DFT results

Ru3Ir2Co in P-3m1; r²SCAN; lattice constant a: 2.676 Å; lattice constant c: 13.01 Å; density: 15.37 g/cm³; mean distance to the nearest neighbour: 2.632 Å; shortest distance between two atoms: 2.588 Å